First-principles data

| Formula | Space group | Functional | Result |
|---|---|---|---|
| Ba$_4$NBr$_3$ | Pmn2$_1$ | r2SCAN+rVV10 | average partial charge on barium by Bader partitioning 1.22 e; average partial charge on nitrogen by Bader partitioning -1.89 e; average partial charge on bromine by Bader partitioning -0.86 e |
| Sr3Ni4Ir2 | C2/m | DFT-r2SCAN | average partial charge on strontium by Bader partitioning 1.31 e; average partial charge on nickel by Bader partitioning -0.38 e; average partial charge on iridium by Bader partitioning -1.20 e |
| Pt$_5$ScB | P4/mmm | DFT-r2SCAN | average partial charge on scandium by Bader partitioning 1.71 e; average partial charge on platinum by Bader partitioning -0.40 e; average partial charge on boron by Bader partitioning 0.30 e |
| C$_8$H$_6$N$_2$O$_2$ | P-1 | r2SCAN+rVV10 | average partial charge on carbon by Bader partitioning 0.44 e; average partial charge on hydrogen by Bader partitioning 0.26 e; average partial charge on oxygen by Bader partitioning -1.20 e; average partial charge on nitrogen by Bader partitioning -1.31 e |
| Au$_2$Cu$_3$Ni | Cmmm | DFT-r2SCAN | average partial charge on nickel by Bader partitioning 0.02 e; average partial charge on copper by Bader partitioning 0.24 e; average partial charge on gold by Bader partitioning -0.37 e |
| ZnPt$_6$Rh$_2$ | P4$_2$/mnm | DFT-r2SCAN | average partial charge on rhodium by Bader partitioning 0.17 e; average partial charge on platinum by Bader partitioning -0.19 e; average partial charge on zinc by Bader partitioning 0.76 e |
| Pt$_7$MgCa$_2$P$_3$ | I-4m2 | DFT-r2SCAN | average partial charge on calcium by Bader partitioning 1.45 e; average partial charge on magnesium by Bader partitioning 1.66 e; average partial charge on platinum by Bader partitioning -0.61 e; average partial charge on phosphorus by Bader partitioning -0.09 e |
| Ag$_3$CaTe$_3$ | R-3 | r2SCAN+rVV10 | average partial charge on silver by Bader partitioning 0.14 e; average partial charge on calcium by Bader partitioning 1.44 e; average partial charge on tellurium by Bader partitioning -0.62 e |
| Cu2HfTeS2 | C2/m | DFT-r2SCAN | average partial charge on copper by Bader partitioning 0.36 e; average partial charge on hafnium by Bader partitioning 2.00 e; average partial charge on tellurium by Bader partitioning -0.76 e; average partial charge on sulfur by Bader partitioning -0.98 e |
| NaPH | P1 | DFT-r2SCAN | average partial charge on sodium by Bader partitioning 0.85 e; average partial charge on phosphorus by Bader partitioning -0.26 e; average partial charge on hydrogen by Bader partitioning -0.59 e |
| TlNa$_2$Cl$_3$ | Pmc2$_1$ | r2SCAN+rVV10 | average partial charge on sodium by Bader partitioning 0.88 e; average partial charge on thallium by Bader partitioning 0.72 e; average partial charge on chlorine by Bader partitioning -0.82 e |
| Cu2Zn4Al | Cmmm | DFT-r2SCAN | average partial charge on copper by Bader partitioning -0.49 e; average partial charge on zinc by Bader partitioning 0.01 e; average partial charge on aluminum by Bader partitioning 0.95 e |